Calculated properties

| crystal | space group | case | expt. | theory | remark | result |
|---|---|---|---|---|---|---|
| triclinic tantalum niobium molybdenum sulfide (Ta2NbMo2S10) | P1, no. 1 | point defect Sb_S (site 5 of 10), 1 out of 20 | - | r²SCAN+rVV10+SOC | - | D(E) averaged from about 0.4 eV below to about 0.4 eV above EF 0.386 states/eV per atom |
| tetragonal calcium tin nitride (Ca4Sn2N) | I4_1/amd, no. 141 | point defect P_N, 1 out of 4 | - | DFT-PBEsol | - | D(E) averaged from about 0.4 eV below to about 0.4 eV above EF 0.485 states/eV per atom |
| CsLaTe2 | R-3m | neutral Cs vacancy, 28-atom cell, from the pure elements | - | TM | doubtful: it includes the strain energy of another functional's geometry | E_form 3.2 eV |
| ScCu5 | F-43m | Ti substituting for Sc, 1 in 4 | - | AM05 | - | D(E) averaged from about 0.4 eV below to about 0.4 eV above EF 0.531 states/eV per atom |
| monoclinic Al2Ga4N3P3 | P2, no. 3 | neutral point defect v_Al (site 2 of 2), 24-atom cell, chemical potentials of the pure elements | - | DFT (LDA) | doubtful: it includes the strain energy of another functional's geometry | E_form 3.7 eV |
| NbMo5Pt2 | P-4m2 | - | - | GAM | doubtful: it includes the strain energy of another functional's geometry | E_f -0.1 eV/atom |
| orthorhombic sodium calcium vanadium oxide (NaCaVO4) | Cmcm, no. 63 | point defect Zr_V, 1 out of 4 | - | DFT-PBEsol | - | substitution energy 1.8 eV |
| rhombohedral hafnium indium nitride (Hf6InN) | R-3, no. 148 | - | - | PET-OMat-S (machine-learned potential) | - | compression modulus 120 GPa |
| delta-molybdenum mononitride | P6_3mc, no. 186 | point defect Re_Mo (site 1 of 2), 1 out of 16 | - | DFT (r2SCAN) | - | substitution energy 1.4 eV |
| Pd25Ge9 | P-3 | - | - | r²SCAN+rVV10 | - | D(E) averaged from about 0.4 eV below to about 0.4 eV above EF 0.408 states/eV per atom |
| tetragonal tantalum molybdenum nitride (TaMoN) | P4/nmm, no. 129 | point defect Sn_Ta, 1 out of 8 | - | SevenNet-l3i5 (machine-learned potential) | - | substitution energy 3.4 eV |
| BaYBSe4 | P21/m | La substituting for Ba, 1 in 8 | - | MACE-MPA-0 (machine-learned potential) | - | substitution energy 0.4 eV |
| InGaAl3Sb5 | R3m | (11-20) surface, 4.4 Å film | - | SCAN+rVV10 | - | electron affinity 3.7 eV |
| SmB2C2 | P4/mbm | - | - | DFT (r2SCAN) | - | computed band-gap energy 0.0 eV |
| orthorhombic phosphorus | Amm2, no. 38 | neutral point defect v_P (site 1 of 4), supercell size: 24 atoms | undoped P (black phosphorus): band gap = 0.3 eV (layered) | HSE06+D3(BJ) | doubtful: the moment doesn't fit the electron count, so bands are partly filled on this k-mesh | computed widest band gap in the vicinity of the Fermi level 1.635 eV; computed electronic gap between occupied and empty levels 0.000 eV; net magnetic moment of the simulation cell (spin only) 0.750 Bohr magnetons; highest spin magnetic moment among all atomic sites 0.076 Bohr magnetons |
| tetragonal IrNi5Zn4 intermetallic | P4/mmm, no. 123 | (110) surface plane, slab thickness = 7.4 Å | - | hybrid DFT (HSE06) | - | computed band-gap energy 0.0 eV |
| orthorhombic thorium iridium germanide (ThIr2Ge2) | Cmme, no. 67 | point defect Sn_Ge (5-fold site), 1 out of 12 | - | MACE-MPA-0 (machine-learned potential) | - | substitution energy 0.9 eV |
| trigonal cesium yttrium tin chloride (CsYSnCl6) | P312, no. 149 | (11-20) surface plane, slab thickness = 10.8 Å | - | DFT (LDA) | - | computed lowest direct bandgap 3.664 eV |
| tetragonal disilicon carbide (100) | I-4m2, no. 119 | slab thickness = 4.9 Å | - | non-SCC DFTB (tight binding) | - | surface energy γ 1.8 J m-2 |
| monoclinic MnLaOTe2 | C2/m, no. 12 | point defect I_Te (3-fold site), 1 out of 12 | - | DFT (r2SCAN) | not the ground state; doubtful: the average over energy may be far from the value at the Fermi level itself, and can even change the other way | degree of spin polarisation around EF 68.61 % |
| tetragonal Pd3AgCu2 intermetallic | P4/mmm, no. 123 | neutral point defect v_Pd (8-fold site), supercell size: 24 atoms | - | hybrid DFT (HSE06) | doubtful | D(E) averaged from about 0.4 eV below to about 0.4 eV above EF 0.314 states/eV per atom |
| monoclinic calcium peroxide (010) | C2/c, no. 15 | slab thickness = 3.5 Å | - | hybrid DFT (HSE06) | - | computed band-gap energy 4.6 eV |
| KHgS | C2/m | (001) surface, 21.3 Å film | - | r²SCAN+rVV10 | - | valence band maximum below the vacuum level 3.2 eV |
| BaNi2Ge | P63/mmc | - | - | r²SCAN-L | - | D(E) averaged from about 0.2 eV below to about 0.2 eV above EF 0.775 states/eV per atom |
| kyanite (Al2SiO5) | P-1, no. 2 | - | band gap = 9.4 eV (kyanite, 300 K, normal-incidence specular reflectance) | N12 | - | computed widest band gap in the vicinity of the Fermi level 6.284 eV; computed electronic gap between occupied and empty levels 6.284 eV |
| cubic MnCo2Al intermetallic | Fm-3m, no. 225 | point defect Zn_Mn, 1 out of 8 | - | DFT-PBEsol | - | D(E) averaged from about 0.4 eV below to about 0.4 eV above EF 0.783 states/eV per atom; degree of spin polarisation around EF 55.03 %; net magnetic moment of the simulation cell (spin only) 27.31 Bohr magnetons; highest spin magnetic moment among all atomic sites 2.654 Bohr magnetons |
| Mn5ZnGa4 | P4/mmm | Ge substituting for Ga (site 1 of 2), 12.5% Ge | - | DFT (r2SCAN) | - | D(E) averaged from about 0.4 eV below to about 0.4 eV above EF 0.561 states/eV per atom; degree of spin polarisation around EF -22.23 %; net magnetic moment of the simulation cell (spin only) 31 Bohr magnetons; highest spin magnetic moment among all atomic sites 3.382 Bohr magnetons |
| 2H-cuprous aluminate | - | point defect Li_Cu, 1 out of 8 | - | hybrid DFT (HSE06) | - | computed widest band gap in the vicinity of the Fermi level 3.494 eV; computed electronic gap between occupied and empty levels 3.494 eV |
| tetragonal MoCs2Cl4I2 | I4/mmm, no. 139 | - | - | BEEF-vdW | - | highest spin magnetic moment among all atomic sites 1.687 Bohr magnetons |
| triclinic SrZn3Ga9 intermetallic | P-1, no. 2 | neutral point defect Sr_i, supercell size: 26 atoms | - | WC | doubtful: a label or description may not fit the structure that was computed | D(E) averaged from about 0.4 eV below to about 0.4 eV above EF 0.329 states/eV per atom |
| Na3H2I | - | (100) film, about 9 Å thick (on the ordered crystal's own axes), with Ag for the outermost Na | - | hybrid DFT (HSE06) | - | electron affinity 2.9 eV |
| monoclinic lanthanum dititanate (110) | C2/m, no. 12 | slab thickness = 17.3 Å | - | hybrid DFT (HSE06) | - | surface energy γ 0.8 J m-2 |